Calculated properties

r²SCAN+rVV10 predicts that the reaction N-InMe(NH2)* + NH3 → N-In(NH2)2* + CH4 (co-reactant's ligand exchange; following N-H* + InMe3 → N-InMe2* + CH4 and then N-InMe2* + NH3 → N-InMe(NH2)* + CH4; the grafted In is bonded to one N and two NH2 of the surface) on (0001) face of β-Si3N4 bearing 6.0 NH2 and 6.0 NH per 100 Å² (1.50 nm² supercell) (remark: charges from the smooth valence density) has a Bader charge of the reacting In atom at the transition state of 1.71 e, a Bader charge of the reacting C atom at the transition state of -0.33 e, a Bader charge of the reacting N atom at the transition state of -1.36 e and a Bader charge of the reacting H atom at the transition state of 0.47 e.